LaPdGa2Si (space group I4mm) was studied in r2SCAN+rVV10+SOC, where its volume equals 19.2 Å³ per atom.